Computed values

We ran PBEsol on Pd₂CoRuSi₈ [#99] (under biaxial strain of +3% in the (001) plane) and found that its volume per atom is 15 Å³ per atom.

When Al₂Ga₂InP₅ [#160] is calculated with r²SCAN, the volume per atom is 21 Å³ per atom.

We ran PBE on CdHgS2 [P-4m2] and found that its volume per atom is 27 Å³ per atom.

We ran LDA on GeSc₄Te₇ [#164] and found that its volume per atom is 28 Å³ per atom.